Task: estimate the RPBE at r2SCAN's lattice result for nitrogen-site carbon adjacent to aluminum-site lithium in w-aluminium nitride (charge state -2, C_3v symmetry).
Answer: mean distance from C to 3 Al neighbours (for the defect's C) 1.891 Å and mean distance from Li to 3 N neighbours (for the defect's Li) 1.977 Å